DFT results

DFT-PBEsol predicts that Mg2PtAuGa (C2/c) (remark: doubtful) has an alloy formation enthalpy from the Immm parent compounds Mg2Pt2Ga and Mg2Au2Ga of -8.513 meV atom⁻¹.